DFT results

Crystal	Symmetry	System	Method	Remark	Result
Mn4Ir2Co4NiPdGa4	I-42m	-	MS1	doubtful: it includes the strain energy of another functional's geometry	heat of formation -0.48 eV/atom
CsAuSe3 (cesium gold selenide)	C2/c	(001) surface plane, 14.1 Å slab	HISS+SOC	-	E_vac − E_CBM 3.03 eV
ordered Hg0.25Cd0.75Te	Cm	-	HLE16	-	direction-averaged hole mass mh (harmonic mean) 0.242 m_0
Na2FeBr4	Cmmm	Te substituting for Br (4-fold site), 1 in 16	SCAN+rVV10	-	total magnetization of the cell 17 μB; largest atomic spin magnetic moment 3.678 μB
Pd-In compound Pd3In7	Im-3m	Sb substitutional on Pd, 1 of 12 replaced	vdW-DF2	doubtful	substitutional energy 1.70 eV
ordered Sr0.5Ca0.5Ag	P4/mmm	-	OFR2	-	N(E) within ~0.2 eV of EF 0.795 states/eV per atom; mean Fermi velocity ⟨vF⟩ 4.826 10⁵ m/s
ordered Hf0.5Ti0.5Si2	Pmma	neutral H interstitial defect, simulation box of 48 atoms	r2SCAN+D3(BJ)-ATM	-	N(E) within ~0.4 eV of EF 0.271 states/eV per atom
SrPd4Si2 (strontium palladium silicide)	P42/mnm	-	DFT (r2SCAN)	-	N(E) within ~0.4 eV of EF 0.440 states/eV per atom
Cs3RbBa4As2Sb2	I4mm	-	hybrid DFT (HSE06)	-	calculated Eg 1.33 eV
LiAuH2	R-3m	(11-20) surface, 11.0 Å film	optB86b-vdW	-	E_vac − E_VBM 5.04 eV
Y6AsSe5	C2/m	-	hybrid DFT (HSE06)	-	N(E) within ~0.4 eV of EF 0.393 states/eV per atom
Cd8S4SeTe3	Pm	P substituting for S (site 2 of 4), 1 in 8	DFT (r2SCAN)	-	lattice parameter a 10.46 Å; unit-cell edge length b 4.270 Å; c 10.47 Å; mean dopant–neighbour distance over the 4 closest atoms 2.502 Å; volume change per atom -0.355 %
Ti7FeIn4N4 (titanium iron indium nitride)	P-3m1	pair in the middle configuration	rMS-RPBEl	-	N(E) within ~0.4 eV of EF 0.518 states/eV per atom; spin polarization near the Fermi level -12.07 %; total magnetization of the cell 4.173 μB; largest atomic spin magnetic moment 2.342 μB
Cd6SSe2Te3	Cm	Ga substitutional on Cd (site 5 of 6), 1 of 18 replaced	DFT (r2SCAN)	-	lattice parameter a 16.47 Å; unit-cell edge length b 4.466 Å; c 10.58 Å; mean dopant–neighbour distance over the 4 closest atoms 2.555 Å; volume change per atom -0.213 %
Cs2KNiF6	Fm-3m	Rb substituting for Cs, 1 in 8	AM05	doubtful: it includes the strain energy of another functional's geometry	substitutional energy 0.25 eV
CaLa2Te3 (calcium lanthanum telluride)	-	(10-10) surface slab, approximately 12 Å thick, {211} in cubic notation	MS1	-	N(E) within ~0.2 eV of EF 0.710 states/eV per atom